Formula  System  Functional  Remark  Shortest bond length Hf-O [Å]  Longest bond length Hf-O [Å]  Bond length Hf-F (to the adsorbate) [Å]
OH-terminated m-HfO2(-111) (terminal OH: 2.3 nm⁻², bridging OH: 2.3 nm⁻²)  surface Hf atom (bonded to 6 O, and to F of the adsorbate; 1.6 Å below the adsorbate-free surface's top heavy atom) beside intact adsorbed CF2, surface coverage 0.76 nm⁻²  r²SCAN+rVV10  at best metastable, as a reacted form is lower; a bond of the surface opens  2.00  2.26  2.61